First-principles data

| Compound | Symmetry | lab value | Theory | Density [g/cm^3] | E_hull (compound itself excluded from the hull) [meV atom⁻¹] | Cohesive energy of the solid [eV per atom] |
|---|---|---|---|---|---|---|
| BiF3 | Fm-3m | density 8.3 g/cm³ (cubic, 298 K); BiF3 (phase not stated): cohesive energy 3.47 eV per atom (heats of formation) | r²SCAN+rVV10 | 9.61 | 200 | 3.77 |